DFT results

The reaction SiH2Br2(g) → SiH2Br* + Br* (dissociative adsorption) at the two atoms of one dimer (bare Ge and bare Ge) on otherwise H-covered Ge(001)-2×1 (2.56 nm² cell) was studied in rev-vdW-DF2//r2SCAN+rVV10 (remark: not checked against measurements), where its adsorption energy before reaction (negative if bound) equals -0.43 eV and its reaction energy (from the separated reactants to the product) equals -1.46 eV.
The ligand transfer F* + SiCl(CH3)3 → Cl* + SiF(CH3)3, which hands Cl to a top Al atom (originally bonded to 2 O and 2 F) on fluorinated α-Al2O3(0001), with 10.2 F per nm² (1.37 nm² cell) was studied in r2SCAN+rVV10 (remark: not checked against measurements; the starting site has a lower form), where its adsorption energy before reaction (negative if bound) equals -0.85 eV, its reaction energy (from the separated reactants to the separated products) equals -0.19 eV, its reaction energy (from the separated reactants to the adsorbed products, before desorption) equals -1.10 eV and its desorption energy of the gaseous product equals 0.90 eV.
The etch step (*N)2(*NH)ZrF + HF(g) → (*N)2ZrF2···*NH2 (HF adding across the Zr-N back bond (to *NH); Zr in place of the reacting Si atom; the site also has a dative bond to *NH) on β-Si$_3$N$_4$(0001) surface with 6.0 NH$_2$ groups and 6.0 NH groups per nm² (1.50 nm² surface cell) was studied in HSE06-D3(BJ)//r2SCAN+rVV10 with a ωB97M-V cluster correction (remark: not checked against measurements), where its adsorption energy before reaction (negative if bound) equals -0.66 eV and its reaction energy (from the separated reactants to the product) equals -1.70 eV.
The reaction Y-O-H* + GaMe3 → Y-O-GaMe2* + CH4 (next cycle's ligand exchange; following O-H* + YCp3 → O-Y(C5H5)2* + CpH and then O-Y(C5H5)2* + H2O → O-Y(C5H5)(OH)* + CpH and then O-Y(C5H5)(OH)* + H2O → O-Y(OH)2* + CpH; the grafted Y is bonded to three O and one OH of the surface) on OH-terminated α-cristobalite SiO$_2$(101) with 4.9 OH nm⁻² as single silanols (1.63 nm² supercell) was studied in HSE06-D3(BJ)//r2SCAN+rVV10 (remark: not checked against measurements; a surface group had already gained or lost an atom, unlike in the equation; the starting fragment isn't quite the equation's), where its adsorption energy before reaction (negative if bound) equals -1.39 eV, its reaction energy (from the separated reactants to the separated products) equals -1.48 eV, its reaction energy (from the separated reactants to the adsorbed products, before desorption) equals -1.58 eV and its desorption energy of the gaseous product equals 0.10 eV.